Computed values

crystal; case; method; remark; Hf Bader charge [e]; total net charge on the ligands (Bader) [e]; outward relaxation of the Hf atom [Å]; length of the shortest bond between Hf and a surface atom [Å]; number of bonds anchoring the hafnium atom to the surface that remain
bare a-HfO2; "top Hf atom (originally bonded to 5 O) carrying 3 Me2amd (the surface has 3 H on its O atoms; Me2amd = N,N'-dimethylacetamidinate), surface unit cell of 1.19 nm²"; r2SCAN+rVV10; "crowded by its periodic images; one patch of a glass that a learned potential made"; 2.65; -1.95; 2.45; 2.07; 2